Within transition-state theory on ωB97M(2)//PBE0-D3(BJ), the gas-phase reaction Zr(NEt2)(OMe)3 → ZrH(OMe)3 + EtN=CHMe (remark: not checked against measurements; the saddle lies below the separated products) is found to have a log10 of the high-pressure rate constant in s⁻¹ (200 °C) of -5.1, a log10 of the high-pressure rate constant in s⁻¹ (300 °C) of -1.9 and a log10 of the high-pressure rate constant in s⁻¹ (400 °C) of 0.3. Within r2SCAN+rVV10, the etch step (*Si)SiBr3 + H2O(g) → *SiH + SiBr3(OH)(g) (H2O breaking the last Si-Si back bond) on H-terminated Si(111) (one H per surface Si atom) (1.15 nm² cell) is found to have a change in the cell's outward dipole (at the transition state, from the surface before the step) of 0.32 e Å, a Hirshfeld charge of the reacting O atom (at the transition state) of -0.14 e, a Hirshfeld charge of the reacting H atom (at the transition state) of 0.09 e and a change in the cell's outward dipole (after the step, with any gaseous product gone, from the surface before the step) of 0.18 e Å. Within optB88-vdW//r2SCAN+rVV10, the reaction O-H* + HfCp2Me2 → O-Hf(C5H5)2Me* + CH4 (HfCp2Me2 = bis(cyclopentadienyl)dimethylhafnium) at a full inhibitor layer of trimethoxy(propyl)silane (bound by Si(nPr)(OMe)3 + H* → SiC5H13O2* + CH4O; 2.5 per nm²) on amorphous HfO2 with 6.7 OH per 100 Å² of surface (1.19 nm² cell) (remark: not checked against measurements; from a constrained structure, not a true saddle; one patch of a glass that a learned potential made) is found to have a transition-state energy (relative to the separated reactants) of 3.04 eV, an activation barrier (from the adsorbed state) of 3.93 eV and a shift of the transition-state energy by the inhibitor (inhibited less uninhibited surface, each at its best site) of 3.50 eV. Within DD-RSH-CAM, a boron substitutional on selenium (B_Se) in GeAsSe [Pnna] is found to have a distance from the B atom to its nearest neighbour, Se (charge -3) of 2.10 Å and a displacement of the B atom from the lattice site (charge -3) of 0.80 Å. the first transition state in the aqueous cleavage of the Ti-O bond of Ti(OH)3-OSi(OH)3 (a cluster model of a silicate of Ti) by H2O2 (keeping its O-O bond) (3 further explicit waters, etchant at 1 mol/L, a path on which the metal first binds the new group; at this point: Ti-O forms) was studied in B3LYP-D4/C-PCM, where its Ti-O distance (bond to the leaving group) equals 2.320 Å, its magnitude of the imaginary frequency equals 94 cm-1, its Ti-O distance (forming bond) equals 3.105 Å and its angle between the forming bond and the bond to the leaving group equals 82 degrees. A random O atom in low-density amorphous structure of InGaZnO4 at 5.53 grams per cubic centimetre (defect-free) was studied in r2SCAN with half a core hole (remark: such values missed their lab check; a learned potential made the glass), where its onset of the O K-edge absorption (where the cross-section reaches 0.25 Mb, with 1 eV broadening, calibrated to ZnO's measured peak, mean over the 3 sites where it's bonded to 2 In and 2 Zn) equals 531.44 eV, its onset of the O K-edge absorption (where the cross-section reaches 0.25 Mb, with 1 eV broadening, calibrated to ZnO's measured peak, mean over the 8 sites where it's bonded to 1 In, 1 Ga and 1 Zn) equals 531.71 eV, its onset of the O K-edge absorption (where the cross-section reaches 0.25 Mb, with 1 eV broadening, calibrated to ZnO's measured peak, mean over the 3 sites where it's bonded to 1 In, 1 Ga and 2 Zn) equals 532.30 eV, its centroid of the O K-edge absorption (over 528 to 548 eV, with 1 eV broadening, calibrated to ZnO's measured peak, mean over 32 sites) equals 538.81 eV, its centroid of the O K-edge absorption (over 528 to 548 eV, with 1 eV broadening, calibrated to ZnO's measured peak, lowest of 32 sites) equals 538.30 eV and its centroid of the O K-edge absorption (over 528 to 548 eV, with 1 eV broadening, calibrated to ZnO's measured peak, highest of 32 sites) equals 539.28 eV. Within PBEsol on HSE06 geometries, a tin substitutional on titanium (Sn_Ti) in anatase titania [I4_1/amd] (charge +1, spin 1/2, about C2v symmetry) is found to have a net spin on all the O atoms of 1.06 electrons, a net spin on all the Sn atoms of 0.00 electrons and a net spin on all the Ti atoms of -0.06 electrons. RP-structured Sr2TiO4 ((001) film at +2% biaxial strain, space group I4/mmm, the ideal Ruddlesden-Popper cell's axes a ≤ b) was studied in PBEsol on r2SCAN+rVV10 geometries (remark: not checked against measurements), where its mean Born effective charge of O along a equals -2.88 e, its mean Born effective charge of O along b equals -2.88 e and its mean Born effective charge of O along c equals -2.70 e. A surface W atom (bonded to H and 10 W, and to Mo of the adsorbate; level with the adsorbate-free surface's top heavy atom) beside reacted Mo(NMe2)4 (split into C8H22MoN4 (on W) and 2 × H (on W)) on adsorbate-free W(110) (coverage 0.88 per nm²) was studied in r2SCAN ΔSCF on r2SCAN+rVV10 geometries (remark: its lab check passed, but had no case like this; other products may be lower), where its core-level W 4f7/2 binding energy (from the Fermi level, calibrated to one measured line) equals 31.05 eV, its core-level W 4f7/2 binding-energy shift (relative to the substrate's own line) equals -0.34 eV, its initial-state part of the W 4f7/2 shift (relative to the substrate's own line) equals -0.31 eV and its final-state (screening) part of the W 4f7/2 shift (relative to the substrate's own line) equals -0.03 eV. the gas-phase ion-pair formation e⁻ + Mo(iPr)F5 → MoF5⁻ + iPr⁺ + e⁻ was studied in PBE0-D3(BJ)//ωB97X-D3(BJ) (remark: not checked against measurements), where its thermochemical threshold energy at 0 K equals 5.20 eV. Within r2SCAN on HSE06 geometries, a complex of a fluorine substitutional on carbon and a nitrogen interstitial (F_C–N_i) in 4H-silicon carbide (4H polytype, charge +1, spin 1/2, on the hexagonal site of C, about Cs symmetry) (remark: a lower, rearranged state exists) is found to have a net spin on all the C atoms of 0.22 electrons, a net spin on all the F atoms of 0.09 electrons, a net spin on all the N atoms of 0.67 electrons and a net spin on all the Si atoms of 0.03 electrons. Within r2SCAN + Landauer transport, the Σ19 (331)[1-10] symmetric tilt grain boundary in fluorite NiSi2 (remark: this method missed its lab check on pure metals' clean boundaries) is found to have a specific resistance of 1.99 fΩ m², a mean electron reflection probability of 52.5 % and a Landauer conductance per area of 0.2633 ×10¹⁵ S/m².